DFT results

[rVV10] ordered TaW0.5Mo0.5S4 in P3m1, no. 156, neutral S antisite on the W site, 48-atom cell: electronic DOS in a window of about ±0.4 eV centered on the Fermi energy = 0.434 states/eV per atom
[r2SCAN+SOC] HfGaAl2 in I4/mmm, Si substituting for Al, 1 in 18: electronic DOS in a window of about ±0.4 eV centered on the Fermi energy = 0.259 states/eV per atom
[DFT-LDA] Zr2S in P-3m1, no. 164: electronic DOS in a window of about ±0.4 eV centered on the Fermi energy = 0.531 states/eV per atom
[vdW-DF3-opt2] Sc6Al2CN in I4/mmm, no. 139, Al-site Ge, 1 in 6: electronic DOS in a window of about ±0.4 eV centered on the Fermi energy = 0.389 states/eV per atom